Simulation summary

1. Hf2TiSiO8 in Cmm2: LDA (remark: doubtful: it includes the strain energy of another functional's geometry) energy of formation -3.42 eV per atom
2. SrCaO2 in R-3m: PBE lowest optical phonon at the zone centre (negative if imaginary) 133.3 cm⁻¹